Relaxed structures from a DFT study of interstitial O near the interface of amorphous Al2O3 on amorphous SiO2

They can include metastable forms and reference structures, such as a clean host or a free molecule. Learned potentials proposed many of the starting structures, and made any amorphous part.

A periodic cell (Al52O149Si35), relaxed in r2SCAN:
236
Lattice="11 0 0 0 11 0 0 0 24.3453" pbc="T T T"
Al 2.397 8.388 0.044
Al 5.359 0.98 0.141
Al 2.512 2.902 0.142
O 2.883 6.325 0.193
Si 7.13 7.393 0.241
O 1.064 1.939 0.372
Si 8.908 5.132 0.403
O 4.204 8.675 0.358
O 4.082 2.145 0.512
Al 6.005 4.791 0.571
O 2.403 10.269 0.591
Al 0.904 0.195 0.743
Al 10.529 2.786 0.844
O 7.658 4.325 1.124
O 9.447 1.516 1.163
O 6.071 6.516 1.168
Al 9.841 7.748 1.231
O 8.084 8.287 1.249
O 9.556 6.02 1.636
Al 3.85 9.976 1.619
O 5.141 0.17 1.742
O 1.853 7.967 1.687
O 2.65 3.703 1.766
Al 2.385 6.286 1.929
O 5.445 4.088 2.067
Al 4.177 2.932 2.186
O 10.927 3.518 2.402
O 0.626 10.831 2.485
Al 8.515 1.236 2.554
O 10.497 8.515 2.606
Al 7.403 9.062 2.843
O 7.505 10.805 2.784
Al 5.432 6.749 2.905
O 5.785 8.441 2.935
Al 1.248 9.157 2.871
Al 7.137 4.08 2.986
Al 10.325 5.126 2.983
O 1.192 5.513 2.956
O 7.095 2.245 3.081
Al 1.526 3.659 3.199
O 3.688 6.408 3.18
O 3.06 9.831 3.178
Al 5.934 0.839 3.262
O 4.437 1.978 3.638
O 8.76 4.369 3.672
Al 0.343 0.844 3.901
O 9.62 1.321 3.945
O 1.689 1.959 3.861
O 6.36 5.588 3.923
O 8.358 8.322 4.099
O 10.167 6.237 4.325
Al 10.181 7.965 4.334
O 2.776 4.044 4.441
O 0.967 8.517 4.506
O 5.544 10.767 4.645
Al 3.861 10.233 4.682
Al 3.028 5.736 4.779
Al 3.171 2.308 4.99
Al 9.131 5.156 5.334
Al 9.455 2.301 5.407
O 10.935 3.225 5.409
O 0.256 10.863 5.434
O 3.006 0.5 5.59
O 3.545 8.752 5.614
Al 6.213 5.891 5.748
Al 7.886 8.164 5.832
O 4.387 5.72 5.855
O 8.44 3.591 6.04
O 8.001 6.329 6.04
Al 1.85 8.299 5.966
O 1.967 6.557 6.103
O 7.969 9.986 6.103
O 6.103 7.679 6.189
O 9.833 8.316 6.178
Al 6.5 10.964 6.183
Al 9.698 10.349 6.436
O 6.574 1.614 6.477
Al 1.599 0.123 6.565
O 9.502 1.161 6.736
O 3.515 2.926 6.702
O 10.307 5.429 6.714
O 6.088 4.457 6.892
Al 4.708 8.472 6.899
Al 10.993 3.875 7.008
Al 7.151 3.077 7.079
O 5.559 9.971 7.226
Al 4.336 4.526 7.274
O 1.668 9.492 7.337
Al 9.761 6.829 7.644
O 1.271 1.401 7.706
O 1.548 4.216 7.683
Al 1.799 5.937 7.81
Al 2.489 2.774 8.242
O 10.091 10.388 8.188
Al 10.502 1.23 8.326
O 10.176 3.035 8.36
O 3.492 5.88 8.36
O 0.435 6.978 8.428
O 8.592 8.031 8.466
O 3.962 8.744 8.519
O 8.838 5.653 8.828
O 7.449 3.143 8.873
O 4.278 3.656 8.976
Al 2.398 9.384 9.003
Al 5.671 9.653 8.977
Al 8.842 9.631 9.189
O 7.291 10.456 9.239
Al 9.045 3.968 9.332
O 6.31 5.437 9.297
Al 7.593 6.843 9.398
O 5.019 0.154 9.695
Al 5.918 3.66 9.687
O 6.167 8.052 9.73
O 1.895 2.723 9.934
O 2.408 10.855 9.968
Al 3.57 5.354 10.146
O 10.816 0.967 10.17
O 1.668 5.464 10.184
Al 0.612 6.901 10.206
O 1.839 8.225 10.303
Al 6.655 0.684 10.461
O 5.535 5.359 10.576
Al 1.555 1.229 10.812
O 9.418 9.826 10.809
O 8.278 1.226 10.926
O 9.908 4.091 10.879
O 5.912 2.458 11.01
Al 4.009 10.845 11.098
Si 9.611 0.365 11.185
O 7.686 6.806 11.177
O 3.951 6.898 11.165
O 10.259 7.256 11.159
Al 1.394 3.951 11.264
Al 5.802 7.249 11.32
O 3.255 4.184 11.642
Si 2.855 8.013 11.631
O 3.654 9.338 11.873
O 5.808 10.957 11.915
O 3.079 1.003 12.057
O 7.627 3.998 12.053
Si 9.003 7.089 12.137
O 0.901 2.341 12.194
Si 9.206 4.277 12.341
Si 6.434 3.034 12.49
O 0.865 4.934 12.641
O 10.155 0.571 12.699
O 1.913 7.401 12.772
O 5.982 7.947 12.892
O 9.236 5.74 13.005
O 5.319 3.981 13.195
Si 3.7 4.08 13.223
O 8.595 8.258 13.174
Si 10.732 1.968 13.3
O 6.829 1.792 13.448
O 9.67 3.159 13.383
Si 6.115 0.321 13.467
Si 1.605 5.994 13.57
Si 3.257 1.144 13.688
Si 7.131 8.531 13.853
O 3.163 2.736 13.973
O 3.069 5.357 14.002
O 6.988 10.15 14.119
O 4.672 0.53 14.166
O 2.148 0.262 14.447
O 0.115 1.726 14.842
O 0.665 6.412 14.793
O 7.082 7.838 15.308
Si 1.062 0.655 15.585
O 0.274 10.378 16.133
Si 10.964 6.549 16.222
O 10.324 8.023 16.442
O 9.776 5.469 16.465
O 1.816 1.352 16.806
Si 6.865 7.898 16.898
O 5.394 7.319 17.243
O 1.119 6.321 17.318
Si 10.685 9.372 17.253
O 7.062 9.468 17.372
O 8.136 1.237 17.622
O 7.795 6.781 17.61
O 1.711 3.776 17.661
Si 8.83 5.56 17.788
O 3.192 8.345 17.918
O 8.172 4.061 17.987
O 9.444 10.035 18.025
Si 1.866 2.251 18.123
Si 7.962 10.641 18.104
Si 1.856 5.263 18.266
O 3.414 5.712 18.274
Si 4.21 7.136 18.294
O 0.701 9.015 18.443
Si 7.995 2.564 18.616
O 3.298 2.021 18.848
O 9.754 6.083 19.018
Si 2.194 9.011 18.993
O 0.742 1.753 19.205
O 6.512 2.328 19.262
O 2.625 10.524 19.255
O 7.314 10.821 19.593
O 1.118 5.226 19.72
O 4.712 7.284 19.845
Si 3.33 0.801 19.918
O 9.048 2.456 19.869
O 4.834 0.421 20.226
Si 6.333 0.986 20.178
Si 10.681 5.739 20.301
O 2.325 8.119 20.342
Si 0.795 1.409 20.807
O 9.732 4.712 21.105
Si 3.654 7.524 21.06
O 2.382 1.237 21.185
O 10.964 0.108 21.256
Si 9.579 3.142 21.254
O 0.013 6.834 21.402
O 0.071 2.606 21.609
O 6.61 1.369 21.694
O 3.368 6.19 21.913
O 4.292 8.628 22.052
O 9.925 8.975 22.117
O 8.559 2.845 22.468
Si 10.111 10.518 22.521
Si 0.021 7.882 22.615
O 8.678 0.231 22.716
Si 7.716 1.515 22.846
O 1.534 8.361 22.92
O 2.497 4.054 23.241
Si 3.433 5.353 23.293
Si 5.06 9.131 23.348
O 5.144 10.702 23.374
O 6.471 8.338 23.494
O 4.965 4.896 23.587
O 8.015 6.214 23.872
O 10.857 10.528 23.935
O 10.496 7.375 24.057
O 6.89 1.716 24.216
O 10.031 4.16 24.221

A periodic cell (Al52O149Si35), relaxed in r2SCAN:
236
Lattice="11 0 0 0 11 0 0 0 24.3453" pbc="T T T"
Al 2.346 8.447 0.039
Al 5.364 1.001 0.122
Al 2.47 2.869 0.132
O 2.872 6.311 0.215
Si 7.097 7.388 0.272
O 0.998 1.938 0.363
O 4.149 8.728 0.361
O 4.056 2.132 0.495
Si 8.866 5.128 0.456
Al 5.968 4.788 0.598
O 2.32 10.318 0.598
Al 0.791 0.215 0.787
Al 10.485 2.788 0.885
O 9.467 1.469 1.235
O 7.616 4.328 1.178
O 6.03 6.516 1.191
Al 9.833 7.717 1.232
O 8.078 8.278 1.258
Al 3.789 10.055 1.585
O 5.135 0.183 1.726
O 9.511 6.006 1.704
O 1.818 7.997 1.671
O 2.585 3.614 1.777
Al 2.341 6.324 1.931
O 5.379 4.087 2.078
Al 4.139 2.906 2.18
O 10.858 3.509 2.456
O 0.576 10.86 2.545
Al 8.488 1.24 2.607
O 10.499 8.486 2.604
Al 7.417 9.047 2.846
O 7.497 10.793 2.82
O 1.146 5.516 2.931
Al 5.399 6.726 2.937
Al 1.232 9.181 2.871
O 7.038 2.244 3.015
Al 7.083 4.077 3.023
O 5.826 8.392 3.003
Al 10.242 5.094 3.076
Al 1.483 3.679 3.195
O 3.642 6.431 3.186
O 3.03 9.852 3.15
Al 5.908 0.84 3.27
O 4.367 1.951 3.64
O 8.681 4.34 3.779
Al 0.239 0.863 3.966
O 9.531 1.355 4.049
O 1.534 2.028 4.018
O 6.287 5.536 3.951
O 8.404 8.303 4.088
Al 10.212 7.912 4.318
O 2.746 4.051 4.419
O 10.193 6.178 4.46
O 0.981 8.501 4.493
O 5.508 10.701 4.589
Al 3.828 10.224 4.659
Al 2.999 5.734 4.772
Al 3.105 2.321 5.003
Al 9.183 2.308 5.533
Al 9.151 5.058 5.498
O 0.241 10.84 5.462
O 2.996 0.497 5.573
O 10.574 3.47 5.564
O 3.54 8.736 5.588
O 4.367 5.656 5.83
Al 6.187 5.827 5.798
Al 7.803 8.084 5.753
O 6.902 1.566 5.905
O 7.948 6.304 5.957
Al 1.86 8.293 5.962
O 1.926 6.543 6.098
O 7.985 9.881 6.119
Al 6.541 10.903 6.058
O 6.063 7.642 6.214
O 9.934 8.35 6.17
O 8.277 3.629 6.3
Al 9.703 10.34 6.445
Al 1.61 0.123 6.565
O 3.455 2.934 6.705
O 9.523 1.127 6.799
Al 4.697 8.498 6.883
Al 6.88 2.889 7.04
O 10.147 5.537 7.038
O 5.988 4.437 7.089
Al 10.782 3.927 7.241
O 5.551 10.014 7.157
Al 4.224 4.541 7.286
O 1.699 9.498 7.334
Al 10.037 7.187 7.537
O 1.277 1.387 7.72
O 1.435 4.214 7.718
Al 1.79 5.928 7.832
O 10.107 10.318 8.216
Al 10.556 1.15 8.341
Al 2.451 2.811 8.303
O 3.477 5.937 8.299
O 0.573 7.131 8.444
O 10.114 2.913 8.547
O 3.994 8.763 8.509
O 6.462 2.263 8.626
O 8.766 7.951 8.572
O 8.114 5.402 8.725
Al 5.668 9.675 8.934
O 4.072 3.705 9.008
Al 2.435 9.41 9.014
O 7.279 10.509 9.113
Al 8.799 9.654 9.206
Al 7.583 6.925 9.41
O 7.716 4.227 9.472
O 4.938 0.168 9.551
Al 5.861 3.737 9.591
O 6.216 8.036 9.653
Al 9.106 3.222 9.938
Al 6.546 1.013 9.994
O 1.807 2.732 9.985
O 2.416 10.872 9.979
Al 3.664 5.334 10.109
O 10.889 0.903 10.21
O 1.682 5.486 10.159
Al 0.708 6.961 10.239
O 5.542 5.388 10.258
O 1.899 8.288 10.353
O 8.451 1.585 10.453
Al 1.612 1.228 10.877
O 9.193 9.998 10.855
O 6.004 2.645 11.025
Si 9.562 0.513 11.117
O 10.164 4.011 11.108
O 7.749 6.721 11.14
O 3.954 6.892 11.14
O 10.276 7.318 11.085
Al 4.094 10.891 11.058
Al 5.789 7.009 11.21
Al 1.382 3.99 11.281
O 5.917 0.135 11.685
O 3.267 4.194 11.652
Si 2.953 8.06 11.65
O 3.768 9.384 11.855
O 3.142 1.048 12.016
Si 9.037 7.118 12.092
O 7.88 3.95 12.235
O 0.928 2.245 12.316
Si 6.538 3.124 12.505
Si 9.425 4.345 12.565
O 9.801 0.843 12.664
O 0.941 5.001 12.67
O 2.004 7.468 12.805
O 5.999 7.815 12.756
O 9.372 5.86 13.052
O 8.584 8.286 13.095
Si 3.788 4.126 13.203
O 5.419 4.083 13.193
Si 6.184 0.36 13.27
O 6.914 1.816 13.389
Si 10.724 1.971 13.398
Si 3.341 1.188 13.645
Si 1.71 6.05 13.59
O 9.93 3.334 13.693
Si 7.083 8.498 13.723
O 6.958 10.12 13.913
O 4.759 0.536 14.018
O 3.282 2.772 13.966
O 3.164 5.398 14.006
O 2.264 0.295 14.439
O 0.758 6.453 14.81
O 0.035 1.429 14.869
O 7.01 7.857 15.209
Si 1.163 0.55 15.596
Si 0.016 6.526 16.22
O 0.553 10.197 16.184
O 9.843 5.422 16.43
O 10.333 7.977 16.466
O 1.829 1.373 16.786
Si 6.881 7.892 16.811
O 1.162 6.301 17.322
O 5.419 7.345 17.253
Si 10.756 9.309 17.272
O 7.141 9.452 17.291
O 7.823 6.751 17.472
O 8.155 1.239 17.553
O 1.73 3.76 17.704
Si 8.853 5.54 17.721
O 8.178 4.05 17.93
O 3.193 8.321 17.943
O 9.52 10.091 17.931
Si 8.013 10.64 18.025
Si 1.877 2.225 18.132
Si 1.89 5.253 18.284
O 3.451 5.697 18.289
Si 4.238 7.13 18.303
O 0.674 8.916 18.532
Si 8.006 2.552 18.559
O 3.312 1.98 18.845
O 9.745 6.072 18.975
Si 2.188 8.964 19.028
O 0.76 1.694 19.208
O 6.525 2.3 19.206
O 2.599 10.489 19.266
O 7.352 10.801 19.515
O 1.128 5.246 19.724
O 9.063 2.446 19.811
Si 3.343 0.756 19.909
O 4.738 7.271 19.86
Si 6.352 0.948 20.109
O 4.857 0.361 20.163
Si 10.672 5.742 20.267
O 2.341 8.081 20.374
Si 0.815 1.368 20.816
O 9.742 4.695 21.063
Si 3.677 7.497 21.075
O 2.409 1.206 21.186
Si 9.589 3.125 21.201
O 0.002 0.073 21.321
O 10.97 6.841 21.376
O 6.618 1.328 21.629
O 0.074 2.583 21.576
O 3.378 6.172 21.934
O 4.289 8.619 22.064
O 9.875 8.953 22.146
O 8.556 2.839 22.407
Si 10.976 7.851 22.617
Si 10.092 10.491 22.552
O 8.675 0.238 22.709
Si 7.706 1.519 22.79
O 1.481 8.357 22.925
O 2.47 4.046 23.255
Si 3.416 5.339 23.318
Si 5.039 9.145 23.359
O 5.128 10.716 23.365
O 6.441 8.345 23.535
O 4.948 4.873 23.601
O 7.978 6.202 23.911
O 10.782 10.464 23.997
O 10.464 7.303 24.055
O 6.881 1.744 24.158
O 9.967 4.143 24.258

A periodic cell (Al52O149Si35), relaxed in r2SCAN:
236
Lattice="11 0 0 0 11 0 0 0 24.3453" pbc="T T T"
Al 2.378 8.385 0.049
Al 5.357 0.976 0.137
Al 2.498 2.883 0.149
O 2.875 6.311 0.208
Si 7.118 7.382 0.252
O 1.046 1.925 0.372
Si 8.892 5.12 0.417
O 4.184 8.677 0.363
O 4.078 2.14 0.511
Al 5.99 4.78 0.58
O 2.375 10.267 0.601
Al 0.87 0.188 0.76
Al 10.515 2.776 0.851
O 7.642 4.316 1.143
O 9.45 1.492 1.178
O 6.058 6.503 1.175
Al 9.838 7.725 1.238
O 8.082 8.274 1.254
Al 3.83 9.983 1.615
O 5.131 0.166 1.739
O 9.537 6 1.659
O 1.838 7.962 1.692
O 2.628 3.664 1.784
Al 2.369 6.285 1.94
O 5.419 4.095 2.081
Al 4.168 2.918 2.188
O 10.907 3.503 2.412
O 0.605 10.832 2.509
Al 8.498 1.23 2.558
O 10.498 8.495 2.611
Al 7.397 9.051 2.841
O 7.496 10.796 2.797
Al 5.423 6.724 2.916
O 5.792 8.409 2.939
Al 1.237 9.154 2.877
O 7.069 2.239 3.041
Al 7.12 4.073 2.998
Al 10.3 5.102 3.011
O 1.173 5.503 2.958
Al 1.507 3.656 3.212
O 3.673 6.402 3.191
O 3.035 9.822 3.172
Al 5.918 0.833 3.271
O 4.41 1.962 3.642
O 8.739 4.333 3.718
Al 0.303 0.848 3.919
O 1.639 1.971 3.924
O 6.352 5.57 3.946
O 9.585 1.334 3.969
O 8.367 8.33 4.099
O 10.152 6.226 4.344
Al 10.183 7.955 4.34
O 2.753 4.042 4.457
O 0.961 8.529 4.524
O 5.508 10.684 4.589
Al 3.822 10.222 4.677
Al 3.022 5.733 4.791
Al 3.159 2.308 5.004
Al 9.373 2.364 5.399
O 10.826 3.346 5.394
Al 9.131 5.153 5.382
O 0.235 10.884 5.462
O 2.994 0.497 5.601
O 3.542 8.755 5.636
O 4.401 5.675 5.839
Al 6.212 5.899 5.782
Al 7.887 8.165 5.818
O 6.582 1.624 6.046
O 7.983 6.342 6.035
Al 1.848 8.308 5.987
O 8.365 3.63 6.119
O 1.975 6.565 6.122
O 7.987 9.995 6.092
Al 6.495 10.938 6.079
O 6.097 7.698 6.202
O 9.841 8.302 6.19
Al 9.689 10.434 6.442
Al 1.587 0.147 6.59
O 9.481 1.239 6.747
O 3.536 2.925 6.709
O 10.296 5.479 6.768
Al 6.98 2.999 6.947
Al 4.721 8.518 6.916
Al 10.994 3.923 7.013
O 6.074 4.498 7.047
O 5.588 10.021 7.218
Al 4.302 4.544 7.29
O 1.683 9.515 7.357
Al 9.84 6.946 7.626
O 1.258 1.468 7.694
O 1.563 4.242 7.671
Al 1.83 5.96 7.854
O 10.135 10.484 8.182
Al 10.507 1.314 8.343
Al 2.505 2.809 8.275
O 3.536 5.926 8.336
O 10.152 3.12 8.391
O 0.482 7.026 8.452
O 8.75 8.163 8.502
O 4.005 8.8 8.546
O 6.946 2.351 8.683
O 8.816 5.77 8.837
O 4.172 3.658 8.995
Al 2.431 9.435 9.022
Al 5.712 9.679 8.979
Al 8.912 9.756 9.217
O 7.437 3.626 9.29
O 7.319 10.472 9.25
Al 9.183 4.152 9.417
Al 7.767 7.054 9.441
O 5.038 0.208 9.646
O 6.239 7.983 9.63
Al 5.719 3.712 9.872
O 2.428 10.923 9.95
O 1.874 2.772 9.952
Al 3.662 5.42 10.149
O 10.833 1.046 10.186
O 1.724 5.508 10.164
Al 0.673 6.953 10.238
O 1.875 8.288 10.328
Al 6.673 0.819 10.361
O 5.549 5.363 10.399
Al 1.573 1.276 10.833
O 9.459 9.92 10.841
O 8.302 1.324 10.875
O 9.956 4.199 10.972
O 5.881 2.499 11.139
O 3.973 6.954 11.128
Al 4.06 10.915 11.081
Si 9.619 0.468 11.202
O 7.765 6.765 11.166
Al 5.833 7.035 11.218
O 10.299 7.307 11.172
Al 1.464 4.004 11.29
Si 2.92 8.077 11.641
O 3.3 4.215 11.676
O 5.853 0.018 11.851
O 3.695 9.416 11.866
O 3.093 1.054 12.039
O 0.933 2.389 12.23
O 7.667 4.025 12.219
Si 9.049 7.122 12.158
Si 9.241 4.341 12.44
Si 6.468 3.052 12.599
O 0.925 5.02 12.633
O 10.131 0.671 12.723
O 1.996 7.465 12.798
O 6 7.837 12.776
O 9.29 5.814 13.074
O 8.579 8.3 13.149
Si 10.774 2.026 13.347
O 5.345 3.982 13.31
Si 3.731 4.105 13.264
Si 6.124 0.319 13.421
O 6.882 1.768 13.494
O 9.764 3.253 13.48
Si 1.667 6.056 13.584
Si 3.265 1.175 13.673
Si 7.075 8.48 13.782
O 3.157 2.76 13.991
O 3.109 5.392 14.037
O 4.683 0.557 14.116
O 6.908 10.089 14.069
O 2.167 0.273 14.429
O 0.708 6.463 14.795
O 0.146 1.728 14.881
O 7.016 7.79 15.245
Si 1.098 0.641 15.592
O 0.316 10.353 16.127
Si 10.988 6.547 16.217
O 9.813 5.448 16.442
O 10.328 8.01 16.448
O 1.857 1.321 16.82
Si 6.865 7.87 16.844
Si 10.702 9.361 17.248
O 1.137 6.307 17.316
O 5.403 7.306 17.254
O 7.095 9.441 17.308
O 7.808 6.751 17.537
O 8.138 1.22 17.587
O 1.719 3.755 17.67
Si 8.844 5.539 17.75
O 3.203 8.332 17.93
O 8.187 4.039 17.956
O 9.462 10.038 18.007
Si 1.881 2.229 18.132
Si 7.969 10.62 18.06
Si 1.864 5.246 18.267
O 3.423 5.695 18.282
Si 4.219 7.12 18.303
O 0.707 8.998 18.446
Si 8.002 2.542 18.586
O 3.309 2.009 18.867
O 9.748 6.072 18.995
Si 2.198 8.994 19.002
O 0.754 1.722 19.209
O 6.519 2.304 19.237
O 2.622 10.508 19.272
O 7.306 10.789 19.544
O 1.114 5.218 19.715
O 9.053 2.431 19.842
Si 3.336 0.783 19.929
O 4.713 7.265 19.858
Si 6.34 0.958 20.147
O 4.841 0.394 20.217
Si 10.671 5.727 20.283
O 2.321 8.098 20.349
Si 0.802 1.386 20.814
O 9.723 4.691 21.077
Si 3.65 7.505 21.068
O 2.39 1.222 21.198
Si 9.576 3.122 21.228
O 10.982 0.084 21.284
O 10.992 6.817 21.395
O 0.067 2.589 21.596
O 6.625 1.33 21.663
O 3.359 6.175 21.925
O 4.282 8.613 22.06
O 9.912 8.954 22.128
O 8.555 2.83 22.443
Si 10.11 10.494 22.535
Si 0.004 7.853 22.618
O 8.683 0.22 22.721
Si 7.715 1.501 22.825
O 1.515 8.338 22.927
O 2.479 4.043 23.256
Si 3.42 5.339 23.306
Si 5.047 9.124 23.353
O 5.13 10.695 23.374
O 6.457 8.331 23.51
O 4.952 4.879 23.595
O 8 6.2 23.883
O 10.835 10.489 23.961
O 10.481 7.336 24.06
O 6.883 1.711 24.191
O 10.006 4.143 24.229

A periodic cell (Al52O149Si35), relaxed in r2SCAN:
236
Lattice="11 0 0 0 11 0 0 0 24.3453" pbc="T T T"
Al 2.409 8.398 0.039
Al 5.349 0.997 0.142
Al 2.511 2.921 0.145
O 2.891 6.332 0.195
Si 7.135 7.407 0.228
O 4.216 8.677 0.347
O 1.067 1.952 0.38
Si 8.907 5.143 0.406
O 4.077 2.164 0.525
Al 6.008 4.804 0.58
O 2.426 10.277 0.596
Al 0.93 0.205 0.745
Al 10.528 2.8 0.846
O 7.659 4.339 1.138
O 9.433 1.542 1.159
O 6.079 6.535 1.163
Al 9.853 7.753 1.219
O 8.098 8.309 1.224
O 9.541 6.033 1.646
Al 3.879 9.967 1.627
O 5.144 0.191 1.746
O 1.884 7.985 1.69
O 2.647 3.735 1.764
Al 2.392 6.298 1.93
O 5.444 4.112 2.082
Al 4.17 2.959 2.196
O 10.919 3.536 2.406
O 0.642 10.85 2.487
Al 8.515 1.268 2.556
O 10.525 8.525 2.584
Al 7.409 9.097 2.802
O 7.504 10.839 2.781
O 1.181 5.539 2.946
Al 5.436 6.792 2.895
O 5.781 8.491 2.879
Al 1.27 9.177 2.864
Al 7.13 4.113 3
Al 10.321 5.145 2.988
O 7.098 2.273 3.107
Al 1.523 3.689 3.197
O 3.695 6.439 3.187
O 3.071 9.863 3.182
Al 5.932 0.867 3.264
O 4.435 2.005 3.648
O 8.757 4.378 3.702
Al 0.361 0.864 3.898
O 9.637 1.346 3.935
O 1.694 1.992 3.864
O 6.366 5.641 3.924
O 8.379 8.367 4.053
O 10.155 6.267 4.322
Al 10.197 7.995 4.312
O 2.784 4.082 4.423
O 0.973 8.55 4.504
Al 3.852 10.289 4.689
O 5.542 10.817 4.668
Al 3.049 5.762 4.789
Al 3.167 2.361 5.008
Al 9.117 5.199 5.342
Al 9.484 2.349 5.376
O 10.956 3.27 5.414
O 0.26 10.904 5.446
O 3.003 0.548 5.612
O 3.535 8.805 5.614
Al 6.206 6.013 5.752
Al 7.897 8.222 5.771
O 4.409 5.739 5.864
O 7.989 6.386 6.031
O 6.096 7.808 6.013
Al 1.851 8.329 5.969
O 8.472 3.612 6.079
O 1.978 6.584 6.106
O 7.986 10.033 6.075
O 9.838 8.348 6.158
Al 6.5 10.975 6.202
Al 9.702 10.408 6.428
Al 1.599 0.157 6.59
O 6.582 1.603 6.608
O 9.49 1.224 6.729
O 3.501 3.01 6.7
O 6.144 4.319 6.739
O 10.3 5.47 6.712
Al 4.722 8.506 6.867
Al 10.954 3.901 7.027
Al 7.3 2.991 7.197
O 1.661 9.516 7.347
O 5.594 9.97 7.257
Al 4.329 4.627 7.351
Al 9.789 6.886 7.622
O 1.257 1.446 7.716
O 1.497 4.231 7.717
O 6.024 5.441 7.761
Al 1.773 5.946 7.813
O 10.085 10.454 8.181
Al 10.504 1.28 8.344
Al 2.501 2.821 8.261
O 10.1 3.076 8.382
O 3.429 5.886 8.394
O 0.433 6.984 8.451
O 8.677 8.088 8.467
O 3.964 8.736 8.496
O 8.782 5.679 8.789
O 7.369 3.322 8.958
O 4.249 3.623 8.971
Al 2.404 9.378 9.01
Al 5.667 9.584 8.998
Al 8.886 9.671 9.211
O 7.281 10.365 9.319
Al 9.013 4.038 9.389
Al 7.667 6.93 9.354
O 6.163 7.886 9.604
O 5.014 0.093 9.714
Al 5.816 3.684 9.833
O 1.899 2.728 9.952
O 2.402 10.851 9.973
O 10.815 1.008 10.178
Al 3.642 5.342 10.185
O 1.68 5.45 10.238
Al 0.645 6.888 10.235
O 1.858 8.22 10.309
Al 6.631 0.632 10.501
O 5.551 5.275 10.491
Al 1.56 1.234 10.822
O 9.482 9.848 10.818
O 8.267 1.218 10.876
O 9.831 4.12 10.927
O 5.894 2.403 11.077
O 7.738 6.732 11.107
O 3.956 6.887 11.14
Al 3.992 10.821 11.119
Si 9.614 0.395 11.188
Al 5.819 6.964 11.234
O 10.279 7.247 11.168
Al 1.44 3.949 11.303
Si 2.878 7.992 11.639
O 3.266 4.147 11.694
O 3.63 9.333 11.916
O 5.782 10.911 11.938
O 3.068 0.993 12.07
Si 9.009 7.067 12.12
O 0.896 2.335 12.208
O 7.59 3.963 12.182
Si 9.167 4.277 12.405
Si 6.417 2.963 12.57
O 10.116 0.605 12.711
O 0.865 4.907 12.68
O 1.933 7.363 12.768
O 5.989 7.773 12.79
O 9.218 5.751 13.038
O 8.555 8.25 13.119
Si 10.733 1.979 13.324
O 5.293 3.866 13.307
Si 3.683 4.034 13.281
O 9.688 3.179 13.438
Si 6.077 0.251 13.495
O 6.847 1.694 13.483
Si 1.615 5.974 13.589
Si 3.223 1.117 13.706
Si 7.069 8.418 13.791
O 3.093 2.7 14.016
O 3.068 5.328 14.046
O 6.881 10.023 14.119
O 4.642 0.516 14.187
O 2.119 0.214 14.451
O 0.673 6.424 14.801
O 0.111 1.708 14.861
O 7.044 7.729 15.255
Si 1.049 0.626 15.598
Si 10.967 6.531 16.227
O 0.25 10.36 16.154
O 9.791 5.435 16.458
O 10.311 7.996 16.458
O 1.819 1.322 16.811
Si 6.861 7.845 16.849
O 5.388 7.292 17.232
O 1.122 6.303 17.323
Si 10.674 9.344 17.27
O 7.082 9.422 17.304
O 8.139 1.196 17.612
O 7.788 6.734 17.576
O 1.71 3.756 17.667
Si 8.831 5.524 17.77
O 3.194 8.329 17.916
O 8.178 4.022 17.971
Si 1.863 2.229 18.124
O 9.435 9.995 18.055
Si 7.949 10.595 18.078
Si 1.855 5.244 18.271
O 3.413 5.695 18.287
Si 4.211 7.119 18.29
O 0.701 8.99 18.451
Si 7.998 2.526 18.603
O 3.293 2.005 18.855
O 9.743 6.059 19.007
Si 2.196 8.993 18.992
O 0.738 1.73 19.205
O 6.514 2.291 19.247
O 2.622 10.508 19.255
O 7.271 10.766 19.554
O 1.111 5.212 19.722
O 4.722 7.279 19.839
Si 3.322 0.785 19.923
O 9.046 2.433 19.863
O 4.823 0.409 20.244
Si 6.329 0.95 20.163
Si 10.672 5.728 20.293
O 2.332 8.105 20.343
Si 0.787 1.393 20.808
O 9.727 4.7 21.1
Si 3.668 7.525 21.055
O 2.372 1.218 21.19
Si 9.575 3.129 21.244
O 10.955 0.096 21.27
O 0.001 6.834 21.389
O 0.067 2.596 21.603
O 6.64 1.325 21.673
O 3.388 6.197 21.918
O 4.3 8.641 22.038
O 9.921 8.966 22.149
O 8.559 2.836 22.462
Si 10.115 10.51 22.544
Si 0.025 7.867 22.614
O 8.685 0.223 22.757
Si 7.718 1.507 22.844
O 1.535 8.358 22.92
O 2.498 4.064 23.238
Si 3.44 5.36 23.296
Si 5.066 9.143 23.336
O 5.14 10.715 23.378
O 6.478 8.351 23.479
O 4.969 4.896 23.596
O 8.015 6.219 23.867
O 10.874 10.526 23.953
O 10.513 7.341 24.056
O 6.875 1.734 24.201
O 10.028 4.172 24.223
